monoclinic Sr2VN3 [C2/c, no. 15]; r2SCAN; effective LO phonon energy ħω_LO: 50 meV
SnSb2Se5 [P1]; r2SCAN+rVV10 and r2SCAN; effective LO phonon energy ħω_LO: 17 meV
baddeleyite-type titanium dioxide [P21/c, no. 14]; r2SCAN; effective LO phonon energy ħω_LO: 92 meV
monoclinic InSiTe3 [C2/m, no. 12]; r2SCAN+rVV10 and r2SCAN; effective LO phonon energy ħω_LO: 17 meV
orthorhombic CaAg2SiSe4 [I222, no. 23]; r2SCAN+rVV10 and r2SCAN; effective LO phonon energy ħω_LO: 19 meV
monoclinic YCuSnS3 [P21/m, no. 11]; r2SCAN; effective LO phonon energy ħω_LO: 30 meV
Na3ScF6 [P21/c]; r2SCAN; effective LO phonon energy ħω_LO: 32 meV
hexagonal nickel dioxide [P63mc, no. 186]; r2SCAN+U+rVV10 and r2SCAN+U; effective LO phonon energy ħω_LO: 85 meV